Simulation summary

PbCdF4 (space group R-3m) by DFT-PBE (remark: without LO-TO splitting) -> highest zone-center phonon frequency 317 cm-1